First-principles data

Mn2NpSe4Tl2 (C2/m) by r2SCAN+rVV10 → volume 26.2 Å³ per atom
Ta2O2(SO4)3 (Pna21) by r2SCAN meta-GGA → volume 13.3 Å³ per atom
Bi2Ni4Sb2Zr3 (I-42m) by r2SCAN meta-GGA → volume 20.7 Å³ per atom
Nb3Ru4Zn (P4/mmm) by r2SCAN meta-GGA → volume 15.1 Å³ per atom
AuBa2NRu (P4/mmm) by r2SCAN+rVV10 → volume 24.6 Å³ per atom
I4InOTa (C2) by r2SCAN+rVV10 → volume 31.5 Å³ per atom
Br8KNaTl2 (I-4) by r2SCAN+rVV10 → volume 32.9 Å³ per atom
Bi2NiO8Sb (Cmmm) by r2SCAN+U → volume 12.8 Å³ per atom
Fe2Mg2Sc5 (Cmce) by r2SCAN meta-GGA → volume 21.7 Å³ per atom
Cu11SiY (C2/m) by r2SCAN meta-GGA → volume 12.9 Å³ per atom
Cs6MnTe4 (P6_3mc) by r2SCAN+rVV10 → volume 48.5 Å³ per atom
Cu2InSm2 (P4/mbm) by r2SCAN meta-GGA → volume 22.0 Å³ per atom
InOsO4 (P21/c) by r2SCAN meta-GGA → volume 11.8 Å³ per atom
Ga2Sn4Sr3 (C2/m) by r2SCAN meta-GGA → volume 29.6 Å³ per atom
Ag14MgSb (Amm2) by r2SCAN meta-GGA → volume 17.9 Å³ per atom
Rb4PoS (R-3m) by r2SCAN+rVV10 → volume 45.6 Å³ per atom
IrK3O4 (I4/mmm) by r2SCAN meta-GGA → volume 17.6 Å³ per atom
AlGe2La6 (Immm) by r2SCAN meta-GGA → volume 31.2 Å³ per atom
Ag2NbPd5 (I4/mmm) by r2SCAN meta-GGA → volume 15.7 Å³ per atom
Cl7K3Ti (Cm) by r2SCAN+rVV10 → volume 28.4 Å³ per atom
AgLa2O6Pd (P-1) by r2SCAN meta-GGA → volume 13.5 Å³ per atom
GeLaRh (P2_1/c) by r2SCAN meta-GGA → volume 21.9 Å³ per atom
La2Pd4In3 (Cmce) by r2SCAN meta-GGA → volume 21.7 Å³ per atom
AlRhSc2 (P4/mmm) by r2SCAN meta-GGA → volume 17.9 Å³ per atom